a-InGaZnO<sub>4</sub> (cooling rate 270 K/ps), In atom (neighbours O at 2.04, 2.10, 2.15, 2.19 and 2.27 Å; nearest metal Ga at 3.21 Å), defect-free, quenched sample 3
functional: r2SCAN ΔSCF
remark: not checked against measurements; a learned potential made the glass
In 3d core-level shift (CLS) from the mean In binding energy in the pristine film: 0.46 eV